Simulation summary

DFT (r2SCAN) run on WCu4Al3 (space group P4/mmm) (remark: doubtful) finished: room-temperature resistivity = 19.7 μΩ·cm
DFT (r2SCAN) run on YSc2 (space group I4/mmm) (remark: doubtful) finished: room-temperature resistivity = 98.5 μΩ·cm
DFT (PBEsol) run on ordered Hf0.5Ti1.5CN (space group P4/mmm) finished: room-temperature resistivity = 19.8 μΩ·cm
DFT (PBEsol) run on YCdSi (space group P-62m) finished: room-temperature resistivity = 85.0 μΩ·cm